Computed values

Formula & Case & Functional & Remark & Result \\
\hline
shorted Hf$_{0.5}$Zr$_{0.5}$O$_{2}$-based FeCAP (Pca21 phase, (111) orientation) with Pt(111) electrodes & 6 cation planes thick, ordered alloy, fcc Pt strained to fit the film, abrupt single-domain model, polarization counted from cubic fluorite, with W in place of all the outermost cations and 1 O added for each outermost cation at its top interface, at the bottom electrode & r2SCAN+rVV10 & this method missed its lab check; an electrode reconstructed; sensitive to spin; includes any change in the interface's bonding & change in electron Schottky barrier height on polarization reversal (P away from minus toward the electrode) -0.04 eV; screening length λ$_{eff}$ -0.007 Å \\
shorted capacitor of polar (Pca21) Hf0.5Zr0.5O2 (001) on Ti-ended TiN(111) and under Mo(110) & 8 cation planes thick, ordered alloy, rock-salt TiN and bcc Mo strained to fit the film, abrupt single-domain model, polarization counted from cubic fluorite, at the top electrode & PBEsol on r2SCAN+rVV10 geometries & the same calculation in r2SCAN+rVV10 missed its lab check; includes any change in the interface's bonding & change in electron Schottky barrier height on polarization reversal (P away from minus toward the electrode) -0.14 eV \\
short-circuited Ru(0001)/Pca2_1-HfO$_{2}$(111)/Ru(0001) heterostructure & 6 cation planes thick, hcp Ru strained to fit the film, abrupt single-domain model, polarization counted from cubic fluorite, with 1/2 O added for each outermost cation at its top interface, at the bottom electrode & r2SCAN+rVV10 & this method missed its lab check; includes any change in the interface's bonding & change in electron Schottky barrier height on polarization reversal (P away from minus toward the electrode) -0.12 eV; screening length λ$_{eff}$ -0.016 Å \\
short-circuited Mo(110)/Pca2_1-Hf$_{0.5}$Zr$_{0.5}$O$_{2}$(001)/Mo(110) heterostructure & 8 cation planes thick, ordered alloy, bcc Mo strained to fit the film, abrupt single-domain model, polarization counted from cubic fluorite, with Al in place of all the outermost cations and 1/2 O removed for each outermost cation at its top interface, at the bottom electrode & r2SCAN+rVV10 & this method missed its lab check; includes any change in the interface's bonding & change in electron Schottky barrier height on polarization reversal (P away from minus toward the electrode) -0.03 eV; screening length λ$_{eff}$ -0.003 Å \\
short-circuited W(110)/Pca2_1-Hf$_{0.5}$Zr$_{0.5}$O$_{2}$(001)/W(110) heterostructure & 8 cation planes thick, ordered alloy, bcc W strained to fit the film, abrupt single-domain model, polarization counted from cubic fluorite, with Nb in place of the metal of the electrode's first plane at its top interface, at the top electrode & r2SCAN+rVV10 & this method missed its lab check; includes any change in the interface's bonding & change in electron Schottky barrier height on polarization reversal (P away from minus toward the electrode) -0.04 eV; screening length λ$_{eff}$ -0.003 Å \\
short-circuited Zr(0001)/Pca2_1-Hf$_{0.5}$Zr$_{0.5}$O$_{2}$(001)/Zr(0001) heterostructure & ordered alloy, 8 cation layers thick, Zr (hcp) strained to the film's in-plane lattice, single-domain state, abrupt interfaces, polarization zero at cubic fluorite & PBEsol with a finer k-mesh on r2SCAN+rVV10 geometries & the same calculation in r2SCAN+rVV10 missed its lab check; the electrode is strained by up to 6.6%; an electrode reconstructed; includes any change in the interface's bonding & change in electron Schottky barrier height on polarization reversal (P away from minus toward the electrode) -0.58 eV \\
(001)-oriented polar orthorhombic Hf$_{0.5}$Zr$_{0.5}$O$_{2}$ (space group Pca2_1) between short-circuited oxygen-terminated IrO$_{2}$(100) electrodes & 10 cation planes thick, ordered alloy, rutile IrO2 strained to fit the film, abrupt single-domain model, polarization counted from cubic fluorite & PBEsol on r2SCAN+rVV10 geometries & the same calculation in r2SCAN+rVV10 missed its lab check; includes any change in the interface's bonding & change in electron Schottky barrier height on polarization reversal (P away from minus toward the electrode) 1.89 eV \\
(001)-oriented polar orthorhombic Hf$_{0.5}$Zr$_{0.5}$O$_{2}$ (space group Pca2_1) between short-circuited titanium-terminated TiN(111) electrodes & 8 cation planes thick, ordered alloy, rock-salt TiN strained to fit the film, abrupt single-domain model, polarization counted from cubic fluorite, with 1/2 O added and 1/2 H added for each outermost cation at its top interface, at the top electrode & r2SCAN+rVV10 & this method missed its lab check; includes any change in the interface's bonding & change in electron Schottky barrier height on polarization reversal (P away from minus toward the electrode) -0.24 eV; screening length λ$_{eff}$ -0.020 Å \\
Mo(110)/w-Al$_{0.67}$Sc$_{0.33}$N(0001)/Mo(110) capacitor in short circuit & 8 cation planes thick, ordered alloy with zigzag chains of the rarer cation, bcc Mo strained to fit the film, abrupt single-domain model, with 1/3 N removed for each outermost cation at its top interface, at the top electrode & TASK on r2SCAN+rVV10 geometries & the same calculation in r2SCAN+rVV10 missed its lab check; includes any change in the interface's bonding & change in electron Schottky barrier height on polarization reversal (P away from minus toward the electrode) -0.22 eV \\
a shorted capacitor of polar (Pca21) Hf0.5Zr0.5O2 (001) between Rh(110) electrodes & 8 cation planes thick, ordered alloy, fcc Rh strained to fit the film, abrupt single-domain model, polarization counted from cubic fluorite & LDA on r2SCAN+rVV10 geometries & the same calculation in r2SCAN+rVV10 missed its lab check; includes any change in the interface's bonding & change in electron Schottky barrier height on polarization reversal (P away from minus toward the electrode) -0.39 eV \\
shorted MFM stack of CoAl(110)/o-Hf$_{0.5}$Zr$_{0.5}$O$_{2}$(001) (Pca21)/CoAl(110) & 8-cation-plane slab with ordered cations, CoAl in the CsCl structure epitaxially strained to the slab, atomically abrupt contacts, no domain walls, zero of polarization at cubic fluorite & r2SCAN+rVV10 & this method missed its lab check; the electrode is strained by up to 6.9%; sensitive to spin; includes any change in the interface's bonding & change in electron Schottky barrier height on polarization reversal (P away from minus toward the electrode) -1.18 eV; screening length λ$_{eff}$ -0.076 Å \\
short-circuited HfN(111)/ZnO(0001)/HfN(111) capacitor with a wurtzite film and Hf-terminated electrodes & single-domain model, film thickness of 8 cation planes, HfN (rock salt) epitaxially strained to the film & PBEsol on r2SCAN+rVV10 geometries & the same calculation in r2SCAN+rVV10 missed its lab check; an interface reacted; sensitive to the k-mesh; a band edge is near the Fermi level in r2SCAN+rVV10, so carriers may spill into the film; includes any change in the interface's bonding & change in electron Schottky barrier height on polarization reversal (P away from minus toward the electrode) 0.17 eV \\
short-circuited NbN(111)/Al$_{0.86}$B$_{0.14}$N(0001)/NbN(111) capacitor with a wurtzite film and N-terminated electrodes & t = 8 cation layers, cation-ordered alloy (minority species in zigzag chains), NbN (B1) strained to lattice-match the film, monodomain state & LDA on r2SCAN+rVV10 geometries & the same calculation in r2SCAN+rVV10 missed its lab check; an electrode reconstructed; an interface reacted; includes any change in the interface's bonding & change in electron Schottky barrier height on polarization reversal (P away from minus toward the electrode) 0.95 eV \\
(001)-oriented o-Hf$_{0.5}$Zr$_{0.5}$O$_{2}$ (Pca2_1) between two shorted LaNiO$_{3}$(001) electrodes terminated by LaO planes & 8 cation planes thick, ordered alloy, cubic perovskite LaNiO3 strained to fit the film, abrupt single-domain model, polarization counted from cubic fluorite & PBEsol with a finer k-mesh on r2SCAN+rVV10 geometries & the same calculation in r2SCAN+rVV10 missed its lab check; the electrode is strained by up to 6.2%; an electrode reconstructed; includes any change in the interface's bonding & change in electron Schottky barrier height on polarization reversal (P away from minus toward the electrode) 0.34 eV \\
MFM capacitor of tetragonal (P4mm) PbZr$_{0.5}$Ti$_{0.5}$O$_{3}$ (001) with its Co-terminated CoAl(001) top and bottom electrodes shorted & 17 cation planes thick, ending in PbO, ordered alloy, CsCl-type CoAl strained to fit the film, abrupt single-domain model & PBEsol with a finer k-mesh on r2SCAN+rVV10 geometries & the same calculation in r2SCAN+rVV10 missed its lab check; sensitive to spin; includes any change in the interface's bonding & change in electron Schottky barrier height on polarization reversal (P away from minus toward the electrode) 0.73 eV \\
shorted capacitor of polar (Pca21) Hf0.5Zr0.5O2 (001) on Ti-ended TiN(111) and under Ta-ended TaN(111) & 8 cation planes thick, ordered alloy, rock-salt TiN and rock-salt TaN strained to fit the film, abrupt single-domain model, polarization counted from cubic fluorite, at the top electrode & RPBE on r2SCAN+rVV10 geometries & the same calculation in r2SCAN+rVV10 missed its lab check; an electrode reconstructed; includes any change in the interface's bonding & change in electron Schottky barrier height on polarization reversal (P away from minus toward the electrode) -0.75 eV \\
short-circuited W(110)/Pca2_1-ZrO$_{2}$(001)/W(110) heterostructure & 8 cation planes thick, bcc W strained to fit the film, abrupt single-domain model, polarization counted from cubic fluorite, with 1 O removed for each outermost cation at its top interface, at the top electrode & PBEsol with a finer k-mesh on r2SCAN+rVV10 geometries & the same calculation in r2SCAN+rVV10 missed its lab check; includes any change in the interface's bonding & change in electron Schottky barrier height on polarization reversal (P away from minus toward the electrode) 0.67 eV \\
Ta(111)/w-Al$_{0.86}$B$_{0.14}$N(0001)/Ta(111) capacitor in short circuit & film of 8 cation monolayers, minority cations ordered in zigzag chains, bcc Ta strained in-plane to the film, single-domain & PBEsol on r2SCAN+rVV10 geometries & the same calculation in r2SCAN+rVV10 missed its lab check; an electrode reconstructed; an interface reacted; includes any change in the interface's bonding & change in electron Schottky barrier height on polarization reversal (P away from minus toward the electrode) 0.35 eV \\
short-circuited TiN(111)/Al$_{0.67}$Sc$_{0.33}$N(0001)/TiN(111) capacitor with a wurtzite film and Ti-terminated electrodes & 8 cation planes thick, ordered alloy with zigzag chains of the rarer cation, rock-salt TiN strained to fit the film, abrupt single-domain model, with 1/3 H added for each outermost cation at its top interface, at the bottom electrode & PBEsol on r2SCAN+rVV10 geometries & the same calculation in r2SCAN+rVV10 missed its lab check; the electrode is strained by up to 5.6%; includes any change in the interface's bonding & change in electron Schottky barrier height on polarization reversal (P away from minus toward the electrode) -0.98 eV \\
a shorted capacitor of polar (Pca21) HfO2 (001) between Rh(111) electrodes & 8 cation planes thick, fcc Rh strained to fit the film, abrupt single-domain model, polarization counted from cubic fluorite & RPBE on r2SCAN+rVV10 geometries & the same calculation in r2SCAN+rVV10 missed its lab check; the electrode is strained by up to 5.8%; includes any change in the interface's bonding & change in electron Schottky barrier height on polarization reversal (P away from minus toward the electrode) -0.68 eV \\
Al(111)/w-AlN(0001)/Al(111) capacitor in short circuit & 12-cation-plane slab, fcc Al epitaxially strained to the slab, atomically abrupt contacts, no domain walls & PBEsol on r2SCAN+rVV10 geometries & the same calculation in r2SCAN+rVV10 missed its lab check; an electrode reconstructed; includes any change in the interface's bonding & change in electron Schottky barrier height on polarization reversal (P away from minus toward the electrode) -0.10 eV \\
(001)-oriented polar orthorhombic ZrO$_{2}$ (space group Pca2_1) between short-circuited boron-terminated TiB$_{2}$(0001) electrodes & single-domain film of 8 cation layers, sharp interfaces, TiB$_{2}$ (AlB$_{2}$ structure) strained to the film lattice, P relative to cubic fluorite & LDA on r2SCAN+rVV10 geometries & the same calculation in r2SCAN+rVV10 missed its lab check; includes any change in the interface's bonding & change in electron Schottky barrier height on polarization reversal (P away from minus toward the electrode) -0.62 eV \\
short-circuited TaC(111)/Al$_{0.75}$Y$_{0.25}$N(0001)/TaC(111) capacitor with a wurtzite film and Ta-terminated electrodes & single-domain film of 8 cation layers, zigzag-chain ordering of the minority cation, abrupt interfaces, rocksalt TaC coherently strained to the film & PBEsol on r2SCAN+rVV10 geometries & the same calculation in r2SCAN+rVV10 missed its lab check; the electrode is strained by up to 6.2%; includes any change in the interface's bonding & change in electron Schottky barrier height on polarization reversal (P away from minus toward the electrode) -0.24 eV \\
a shorted capacitor of tetragonal (P4mm) PbZr0.5Ti0.5O3 (001) between TiC(001) electrodes & 17 cation planes thick, ending in (Zr,Ti)O2, ordered alloy, rock-salt TiC strained to fit the film, abrupt single-domain model & PBEsol with a finer k-mesh on r2SCAN+rVV10 geometries & the same calculation in r2SCAN+rVV10 missed its lab check; the electrode is strained by up to 7.7%; carriers spilled into the film in r2SCAN+rVV10, so barriers and fields reflect a pinned band edge, not the interface; includes any change in the interface's bonding & change in electron Schottky barrier height on polarization reversal (P away from minus toward the electrode) 1.05 eV \\
a shorted capacitor of polar (Pca21) HfO2 (111) between Cr(111) electrodes & 6 cation planes thick, bcc Cr strained to fit the film, abrupt single-domain model, polarization counted from cubic fluorite & LDA on r2SCAN+rVV10 geometries & the same calculation in r2SCAN+rVV10 missed its lab check; the electrode is strained by up to 5.6%; sensitive to spin; includes any change in the interface's bonding & change in electron Schottky barrier height on polarization reversal (P away from minus toward the electrode) -0.39 eV \\
short-circuited Al(110)/Pca2_1-Hf$_{0.5}$Zr$_{0.5}$O$_{2}$(001)/Al(110) heterostructure & film thickness 8 cation planes, chemically ordered alloy, face-centered cubic aluminum strained in-plane to match the film, atomically sharp interfaces, single-domain state, P measured from cubic fluorite & TASK on r2SCAN+rVV10 geometries & the same calculation in r2SCAN+rVV10 missed its lab check; the electrode is strained by up to 6.9%; an electrode reconstructed; includes any change in the interface's bonding & change in electron Schottky barrier height on polarization reversal (P away from minus toward the electrode) -0.44 eV \\
short-circuited W(110)/Pca2_1-HfO$_{2}$(001)/W(110) heterostructure & 8 cation planes thick, bcc W strained to fit the film, abrupt single-domain model, polarization counted from cubic fluorite, with 1 O removed for each outermost cation at its top interface, at the bottom electrode & RPBE on r2SCAN+rVV10 geometries & the same calculation in r2SCAN+rVV10 missed its lab check; includes any change in the interface's bonding & change in electron Schottky barrier height on polarization reversal (P away from minus toward the electrode) -0.69 eV \\
short-circuited Ru(0001)/Pca2_1-Hf$_{0.5}$Zr$_{0.5}$O$_{2}$(111)/Ru(0001) heterostructure & 6 cation planes thick, ordered alloy, hcp Ru strained to fit the film, abrupt single-domain model, polarization counted from cubic fluorite, with Sc in place of all the outermost cations and 1/2 O removed for each outermost cation at its top interface, at the top electrode & TASK on r2SCAN+rVV10 geometries & the same calculation in r2SCAN+rVV10 missed its lab check; includes any change in the interface's bonding & change in electron Schottky barrier height on polarization reversal (P away from minus toward the electrode) 0.05 eV \\
(001)-oriented polar orthorhombic Hf$_{0.5}$Zr$_{0.5}$O$_{2}$ (space group Pca2_1) between short-circuited tantalum-terminated TaN(111) electrodes & 8 cation planes thick, ordered alloy, rock-salt TaN strained to fit the film, abrupt single-domain model, polarization counted from cubic fluorite, with 1/2 F added for each outermost cation at its top interface, at the top electrode & PBEsol with a finer k-mesh on r2SCAN+rVV10 geometries & the same calculation in r2SCAN+rVV10 missed its lab check; an electrode reconstructed; includes any change in the interface's bonding & change in electron Schottky barrier height on polarization reversal (P away from minus toward the electrode) 0.42 eV \\
(001)-oriented polar orthorhombic ZrO$_{2}$ (space group Pca2_1) between short-circuited titanium-terminated TiN(111) electrodes & 8 cation planes thick, rock-salt TiN strained to fit the film, abrupt single-domain model, polarization counted from cubic fluorite, with 1 O removed for each outermost cation at its top interface, at the top electrode & r2SCAN+rVV10 & this method missed its lab check; a band edge is near the Fermi level in r2SCAN+rVV10, so carriers may spill into the film; electrons in the film probably pin an interface's barrier; includes any change in the interface's bonding & change in electron Schottky barrier height on polarization reversal (P away from minus toward the electrode) 0.99 eV \\
a shorted capacitor of wurtzite Al0.67Sc0.33N (0001) on Pt(111) and under W-ended WN(0001) & 8 cation planes thick, ordered alloy with zigzag chains of the rarer cation, fcc Pt and NiAs-type WN strained to fit the film, abrupt single-domain model, at the top electrode & r2SCAN+rVV10 & this method missed its lab check; includes any change in the interface's bonding & change in electron Schottky barrier height on polarization reversal (P away from minus toward the electrode) -0.74 eV; screening length λ$_{eff}$ -0.030 Å \\
short-circuited HfN(111)/Al$_{0.75}$Y$_{0.25}$N(0001)/HfN(111) capacitor with a wurtzite film and N-terminated electrodes & single-domain film of 8 cation layers, zigzag-chain ordering of the minority cation, abrupt interfaces, rocksalt HfN coherently strained to the film & RPBE on r2SCAN+rVV10 geometries & the same calculation in r2SCAN+rVV10 missed its lab check; an electrode reconstructed; includes any change in the interface's bonding & change in electron Schottky barrier height on polarization reversal (P away from minus toward the electrode) 0.74 eV \\